- As2 Mg1 Sn1 (space group Ima2, #46), same cell size and shape as MgSnSb2: DFT (PBE) density of states within about 0.2 eV of the Fermi energy 0.462 states/eV per atom
- Ge1 Ta1 (space group P63/mmc, #194): SCAN density of states within about 0.2 eV of the Fermi energy 0.776 states/eV per atom, average vF 4.439 10⁵ m/s
- Ga2 Ni1 Se4 (space group I-42m, #121), +1% biaxial strain parallel to (001): DFT (PBE) density of states within about 0.2 eV of the Fermi energy 0.604 states/eV per atom, spin polarisation near the Fermi level -72.73 %, highest spin moment of any atom 1.091 μB, strain energy 0.821 meV per atom, average in-plane normal stress (+ tensile, − compressive) 0.558 GPa
- Hf1 Nb1 Se2 Te2 (space group P3m1, #156): PBE+D3(BJ) density of states within about 0.2 eV of the Fermi energy 0.674 states/eV per atom
- Hf1 Mo1 S4 (space group Cmmm, #65): r2SCAN meta-GGA density of states within about 0.2 eV of the Fermi energy 0.775 states/eV per atom
- alpha-MnTe (space group P63/mmc), -2% biaxial strain in the (0001) plane: DFT-LDA (remark: doubtful) density of states within about 0.2 eV of the Fermi energy 0.242 states/eV per atom
- Cr1 Mo2 N4 W1 (space group P3m1, #156), -1.5% strain applied along the [0001] axis: DFT (PBEsol) density of states within about 0.2 eV of the Fermi energy 0.501 states/eV per atom, strain energy 5.008 meV per atom, applied uniaxial stress (σ > 0 for tension) -11.13 GPa
- Nb1 Te4 W1, two-dimensional crystal, +1% equibiaxial in-plane strain: r2SCAN meta-GGA (remark: doubtful: the average over energy may be far from the value at the Fermi level itself, and can even change the other way) density of states within about 0.2 eV of the Fermi energy 0.584 states/eV per atom
- Si1 Sn1 (space group I-4m2, #119): DFT (PBE) density of states within about 0.2 eV of the Fermi energy 0.418 states/eV per atom, average vF 12.17 10⁵ m/s
- Bi1 Cl1 Ga1 In1 (space group P3m1, #156): r2SCAN meta-GGA density of states within about 0.2 eV of the Fermi energy 0.313 states/eV per atom
- Si4 Ti3 Zr1 (space group Pm, #6), under +1.5% shear between [001] and [010]: rSCAN density of states within about 0.2 eV of the Fermi energy 0.285 states/eV per atom
- As2 In1 Ti1 (space group P3m1, #156): DFT (PBEsol) density of states within about 0.2 eV of the Fermi energy 0.760 states/eV per atom, average vF 1.858 10⁵ m/s, spin polarisation near the Fermi level 36.05 %, highest spin moment of any atom 0.510 μB
- ZrSeTe (space group R3m), on the lattice of MoSeTe: DFT (PBE) density of states within about 0.2 eV of the Fermi energy 0.838 states/eV per atom, average vF 3.267 10⁵ m/s
- Bi1 Si3 (space group Im-3m, #229), ε_biax = +2% in the (001) plane, all other strains zero: LDA (VWN) density of states within about 0.2 eV of the Fermi energy 0.570 states/eV per atom
- WMoN2 (space group P-3m1), at 4 GPa: DFT (PBE) density of states within about 0.2 eV of the Fermi energy 0.443 states/eV per atom, average vF 7.340 10⁵ m/s
- B2 RuTi: DFT (PBE) density of states within about 0.2 eV of the Fermi energy 0.255 states/eV per atom, average vF 7.031 10⁵ m/s